DFT results

Task: estimate the DFT-HSE06 result for a Ge dangling bond (backed by three O) with P in place of the Ge near the interface of GeO2 on Ge(001) (3.6 Å into the amorphous GeO2 from interface 2) (remark: one site in one model; shallow levels aren't counted).
Answer: most stable charge state over the full Ge bandgap 0.00 e

Q: What does DFT-HSE06 give for a Li-for-Be substitution neighboring a missing Be atom (Li(Be)–v(Be)) in bromellite (BeO) (in its lowest form at each charge) (remark: the pair may not be bound; not checked against measurements)?
A: The (-/2-) double acceptor level above the valence band is 2.43 eV, the ∂(ε(-1/-2) − E_VBM)/∂P is 9 meV/GPa and the ∂(E_CBM − ε(-1/-2))/∂P is 41 meV/GPa.